- Zn₂NCl in Pna2₁: rev-vdW-DF2 net magnetization 0.0 Bohr magnetons per atom